crystal & symmetry & case & theory & remark & result & experimental value \\
\hline
LuNiIn & P-62m & - & GGA-PBEsol & - & electronic density of states near the Fermi level (within about 0.4 eV) 0.653 states/eV per atom & - \\
Bi$_{3}$In$_{3}$S$_{7}$Se & Cm & - & LDA & - & calculated band gap 0.00 eV & - \\
AgNi$_{2}$Zr$_{2}$(100) surface & P4/mbm & 10.5 Å thick film & r²SCAN & - & surface energy γ 2.00 J/m² & - \\
MgHfPt2Sb2 & Fdd2 & neutral Hf vacancy, 24-atom cell & HSE06 & - & calculated occupied-unoccupied gap 0.000 eV & - \\
2H-CuO$_{2}$Y(11$\bar{2}$0) surface & P6$_{3}$/mmc & 3.5 Å thick film & HISS & - & calculated band gap 4.37 eV & bulk CuO2Y (phase not stated): optical gap = 3.5 eV \\
Al$_{4}$Fe$_{3}$Mn$_{2}$(10$\bar{1}$0) surface & P$\bar{3}$m1 & 14.1 Å thick film & LDA & doubtful: it includes the strain energy of another functional's geometry & surface energy γ 2.70 J/m² & - \\
InSe$_{3}$Y$_{4}$ & I4/mmm & - & r²SCAN & - & electronic density of states near the Fermi level (within about 0.4 eV) 0.279 states/eV per atom & - \\
Ga$_{3}$InP$_{2}$Sb$_{2}$ & P$\bar{4}$m2 & Ge$_{Ga}$ (next to 4 Sb), 1 in every 12 substituted & optB88-vdW & - & substitution energy E$_{sub}$ 0.83 eV & - \\